Calculated properties

crystal; case; method; remark; result
gas-phase reaction Zr(CH3O)(MeCp)2(CH3) → Zr(MeCp)2(CH3) + CH3O; -; r2SCAN+rVV10//PBE0-D3(BJ); not checked against measurements; reaction enthalpy at 298 K 409.2 kJ/mol
the gas-phase reaction Mo(MeCp)(CO)2(NO) + Si(OH)(NH2)3 → Mo(OSi(NH2)3)(CO)2(NO) + MeCpH; "second reactant: a molecular model of a silanol on nitride; surface modeled: silicon nitride; MeCpH: 1-methylcyclopentadiene"; r2SCAN-D4//ωB97X-D3(BJ); "not checked against measurements; the new group bends back onto the metal, which a surface may not allow"; reaction enthalpy at 298 K 69.9 kJ/mol
gas-phase reaction RhH(PF3)4 → RhH(PF3)3 + PF3; -; RPBE//PBE0-D3(BJ); not checked against measurements; reaction enthalpy at 298 K 77.3 kJ/mol
gas-phase reaction Sc(MeCp)3 + H2O → Sc(MeCp)2(OH) + MeCpH; -; r2SCAN-D4//PBE0-D3(BJ); not checked against measurements; reaction enthalpy at 298 K -47.6 kJ/mol
HfCl₄ + Si₂H₆ → Hf(SiH₃)Cl₃ + SiH₃Cl (silylation, gas phase); -; r2SCAN-D4//ωB97X-D3(BJ); not checked against measurements; reaction enthalpy at 298 K 117.8 kJ/mol
the gas-phase reaction cyclo[C(CCH)CHCHCHCHCH] → cyclo[C(CCH)CHCHCCHCH] + H; -; optB88-vdW//PBE0-D3(BJ); not checked against measurements; reaction enthalpy at 298 K 463.0 kJ/mol
the gas-phase reaction MgBr2 + NH3 → MgBr(NH2) + HBr; -; r2SCAN-D4//PBE0-D3(BJ); not checked against measurements; reaction enthalpy at 298 K 141.1 kJ/mol
the gas-phase reaction Ru(Me-amd)2(CO)2 → RuH(Me-amd)(CO)2 + CH3NC(CH3)NCH2; Me-amd: N,N'-dimethylacetamidinate; ωB97M(2)//PBE0-D3(BJ); not checked against measurements; reaction enthalpy at 298 K 205.5 kJ/mol
the gas-phase reaction Zn(iPr)2 + HF → Zn(iPr)F + C3H8; -; r2SCAN-D4//PBE0-D3(BJ); not checked against measurements; reaction enthalpy at 298 K -130.3 kJ/mol
the gas-phase reaction CH2CHCHCHCCH → CH2CHCHCCCH + H; -; r2SCAN-D4//PBE0-D3(BJ); not checked against measurements; reaction enthalpy at 298 K 385.8 kJ/mol
the gas-phase oxidative addition Ir(C2H4)Cp + SiH2Cl2 → Ir(SiH2Cl)(C2H4)CpCl; -; PW6B95-D3(BJ)//ωB97X-D3(BJ); the same calculation in ωB97M-V missed its lab check on transition metals' reaction enthalpies; reaction enthalpy at 298 K -171.8 kJ/mol
gas-phase reaction RhF3 → RhF2 + F; -; optB88-vdW//PBE0-D3(BJ); not checked against measurements; reaction enthalpy at 298 K 315.2 kJ/mol
the gas-phase reaction HfCpCl3 + SiH(OSiH3)3 → Hf(Si(OSiH3)3)Cl3 + CpH; "second reactant: a molecular model of a hydride; surface modeled: silica"; r2SCAN-D4//ωB97X-D3(BJ); "not checked against measurements; the new group bends back onto the metal, which a surface may not allow"; reaction enthalpy at 298 K 233.2 kJ/mol
the gas-phase reaction GaBr3 + H2O → GaBr2(OH) + HBr; -; CCSD(T)//PBE0-D3(BJ); not checked against measurements; reaction enthalpy at 298 K 60.1 kJ/mol
gas-phase reaction CH3C(CH3)NH → CH3CNH + CH3; -; PBE0-D3(BJ); -; "reaction enthalpy at 298 K 362.9 kJ/mol; reaction entropy at 298 K and 1 bar 167 J/(mol K)"
gas-phase reaction GeH3(OiPr) → GeH2 + iPrOH; -; ωB97M(2)//PBE0-D3(BJ); not checked against measurements; reaction enthalpy at 298 K 176.0 kJ/mol